DFT results

According to HSE06-D3(BJ)//r2SCAN+rVV10, the reaction CH3* + H* → CH4(g) (recombinative desorption) at two bonded surface atoms (Si-CH3 and Ge-H) on H-covered Si(110) surface, apart from the reacting sites (slab model with a 1.25 nm² lateral cell) (remark: not checked against measurements) has an energy change of reaction, final state = separated products of 1.53 eV, a surface reaction energy excluding product desorption of 1.33 eV and an E_des (product) of 0.21 eV.
At the rev-vdW-DF2 level, W_Si in the surface plane of C54-TiSi2(111) (Si termination) (indices refer to a cell with a < b < c) (remark: the clean surface is partly reconstructed) shows a W height above the topmost atoms of the clean surface of -0.06 angstrom, a displacement Δr of W from its nominal lattice site of 0.22 angstrom, a nearest-neighbor W–Si distance of 2.39 angstrom, a nearest-neighbor W–Ti distance of 2.49 angstrom, an atoms-in-molecules (AIM) charge of tungsten of -0.54 e and a maximal displacement magnitude among host atoms of 0.23 angstrom.
At the PBEsol ΔSCF on r2SCAN+rVV10 geometries level, a C atom (bonded to 4 C) of intact adsorbed tBuCOOH on adsorbate-free Cu(111) (surface coverage 1.14 nm⁻²) (remark: not checked against measurements; the hole is probably overscreened in this small cell; a charge-transfer final state, so the main line may lie higher) shows a core-level C 1s binding-energy shift (relative to C bonded to 4 C in gaseous tBuCOOH, after adding the adsorbate-free surface's work function) of -0.52 eV.
According to PBEsol on r2SCAN+rVV10 geometries, a shorted FeCAP made of (001)-oriented Pca21 Hf0.5Zr0.5O2 and W(110) electrodes (8 cation layers thick, ordered alloy, bcc W strained to match the film, abrupt interfaces, single domain, polarization relative to cubic fluorite, 1/2 extra F per outermost cation at the top interface, P pointing toward that interface) (remark: the same calculation in HSE06 missed its lab check) has a φ_Bn at the interface where P points from the electrode into the film of 1.45 eV, an electron barrier Φ_e at the interface with positive bound polarization charge of 1.68 eV, an E_F − E_V at the interface that the polarisation points away from of 2.62 eV and a hole barrier height for polarization directed toward the interface of 2.39 eV.
At the ωB97M-V//ωB97X-D3(BJ) level, the gas-phase reaction e + CH3CF2 → CH3⁺ + CF2 + 2e (parent molecule: 1,1-difluoroethyl radical) (remark: not checked against measurements) shows a thermodynamic energy threshold E_thr at 0 K of 12.22 eV.
At the scalar-relativistic MP2 level, the isolated neutral B–Ne diatomic system (lowest state identified, atoms colliding head-on, vs. initial relative kinetic energy) (remark: not checked against measurements) shows a classical turning point at 1000 eV of 0.2221 angstrom and a classical turning point at 3000 eV of 0.1202 angstrom.
According to rev-vdW-DF2, CCH2CHCCCH2CHC(ads) → CCHCH2CCCHCHC(ads) + H(ads) on the Ir(111) surface (remark: not checked against measurements) has a reaction energy for separately adsorbed reactants and products of -0.19 eV.
At the r2SCAN+rVV10//rev-vdW-DF2 level, Rh(acac)(CO)2 adsorbed on Rh(111) precovered with 10.2 Si per nm² (1.57 nm² cell, acac: acetylacetonate) (remark: the same calculation in rev-vdW-DF2 missed its lab check on clean surfaces; the slab's lower magnetic state isn't used; it binds differently on the clean surface) shows a change in adsorption energy relative to the clean surface (positive = weaker binding) of 0.26 eV.
At the r2SCAN+rVV10 level, the polar Pca2₁ phase of HfO2 with 6.25 cat.% Si (film orientation (111), biaxial strain +1%, alloy model: one Hf30Si2O64 SQS, domain state: single, tensor axes: 1 = long axis, 3 = P direction from the fluorite reference) (remark: not checked against measurements) shows a piezoelectric modulus e33 of -2.23 C m⁻², a piezoelectric modulus e31 of -3.06 C m⁻², a piezoelectric modulus e32 of -1.73 C m⁻², a piezoelectric modulus e15 of -0.75 C m⁻² and a piezoelectric modulus e24 of 0.73 C m⁻².
According to r2SCAN-D4//ωB97X-D3(BJ), gaseous OsBr4 (name: osmium tetrabromide) (remark: not checked against measurements) has a VDE (anion) of 3.93 eV.
According to a collision-limit estimate on r2SCAN-D4//PBE0-D3(BJ), the gas-phase reaction CuEt → Cu + Et (remark: not checked against measurements) has a log10 k_∞ (s⁻¹), upper bound, 200 °C of -7.4, a log10 k_∞ (s⁻¹), upper bound, 300 °C of -3.2 and a log10 k_∞ (s⁻¹), upper bound, 400 °C of -0.2.
At the PBE0-D3(BJ)//ωB97X-D3(BJ) level, the gas-phase electron–SiHCl3 collision process yielding the SiHCl2⁺ fragment ion, a neutral Cl atom and 2 free electrons (remark: not checked against measurements) shows a thermodynamic energy threshold E_thr at 0 K of 12.51 eV.
At the rev-vdW-DF2 level, gaseous Zr2(C8H13O3)2(OiPr)6 (C8H13O3 has SMILES CC([O-])=CC(=O)OC(C)(C)C) (from the crystal with space group P-1, 2 formula units per primitive cell) shows a dipole moment magnitude of 0.00 D, a lowest harmonic wavenumber of 10 cm⁻¹, a mean distance between bonded zirconium and oxygen atoms of 2.108 angstrom and a mean bridged Zr-Zr distance of 3.498 Å.
At the HSE06 on r2SCAN geometries level, a Ga atom (bonded to 5 O at 1.84 to 2.28 Å) in amorphous Ga2O3 (pristine structure from quench run 1) (remark: such values missed their lab check; a learned potential made the glass; the sign means little, as η is near 1) shows a ⁷¹Ga C_Q of -22.4 MHz.
At the r2SCAN + Landauer transport level, a CsCl-type RuAl bicrystal with Si-for-Ru substitution at its Σ5 (310)[001] symmetric tilt boundary (with 3.55 solute atoms per square nanometre) (remark: this method missed its lab check on pure metals' clean boundaries; may not be converged) shows a RA_doped − RA_clean of -0.080 fΩ m², an AR of 2.31 fΩ m², an average reflection probability R of 75.1 % and a Landauer conductance divided by cross-sectional area of 0.3248 ×10¹⁵ S/m².
At the PBE0-D3(BJ)//ωB97X-D3(BJ) level, the gas-phase electron-impact dissociative ionization HfCl4(PH3) + e⁻ → Cl⁺ + HfCl3(PH3) + 2e⁻ (remark: not checked against measurements) shows a thermodynamic energy threshold E_thr at 0 K of 17.99 eV.